DFT results

crystal	system	theory	maximum host-atom displacement Δr_max [Å]	energy cost of distorting the host lattice [eV]
C/Nb(110) penetration TS	C at 1.6 at./nm², between its strongest binding sites 0 to 2.15 Å and 2.15 to 4.3 Å under the surface	rev-vdW-DF2	0.32	1.05